α-cristobalite SiO2(101) with 4.9 single silanols per nm², reaction O-In(NMe2)2* + NH3 → O-In(NH2)(NMe2)* + HNMe2 (co-reactant's ligand exchange; following O-H* + In(NMe2)3 → O-In(NMe2)2* + HNMe2; the grafted In is bonded to one O and one OH of the surface), 1.63 nm² cell by HSE06-D3(BJ)//r²SCAN+rVV10 (remark: the starting surface has a lower form) -> theoretical gap of the thin slab with its surface states (before the step) 4.72 eV, highest occupied level of the slab (before the step, relative to vacuum) -6.25 eV, lowest unoccupied level of the slab (before the step, relative to vacuum) -1.54 eV, theoretical gap of the thin slab with its surface states (after the step, with any gaseous product gone) 3.91 eV, highest occupied level of the slab (after the step, with any gaseous product gone, relative to vacuum) -5.77 eV, lowest unoccupied level of the slab (after the step, with any gaseous product gone, relative to vacuum) -1.86 eV